First-principles data

Si(111) with one H on each top Si atom, etch step (*Si)3SiF + H2O(g) → (*Si)2SiF(OH) + *SiH (H2O breaking the Si-Si back bond), 1.15 nm^2 surface supercell
functional: transition-state theory on ωB97M-V//r²SCAN+rVV10 with a CCSD(T) cluster correction
remark: r2SCAN+rVV10 missed its lab check on barriers
common logarithm of the reaction frequency per free site in s⁻¹ at 25 °C, gas supplied at 1 Torr: -25.6
common logarithm of the reaction frequency per free site in s⁻¹ at 250 °C, gas supplied at 1 Torr: -13.7
common logarithm of the reaction frequency per free site in s⁻¹ at 600 °C, gas supplied at 1 Torr: -7.1
log10 of the surface reaction rate constant in s⁻¹ at 25 °C, from the adsorbed state: -19.4
log10 of the surface reaction rate constant in s⁻¹ at 250 °C, from the adsorbed state: -6.5